First-principles data

compound, theory, remark, r(Mo···C) of the scissile bond in the transition structure [angstrom], transition-state C–H distance for the bond being formed [angstrom], magnitude of the imaginary frequency at the transition state in the rigid-slab approximation [cm-1], q_Bader(ads) at the TS [e], zero-point energy correction to the forward activation energy [eV]
reaction MoH2Cp2* + H* → MoH2(Cp)* + CpH* on Mo(110), rev-vdW-DF2, "the saddle is only one stage's, and another may be higher; the barrier may be far too high, as the path may not begin at the reactant's lowest pose; DFT didn't follow the whole path", 3.35, 1.19, 64, -1.36, 0.12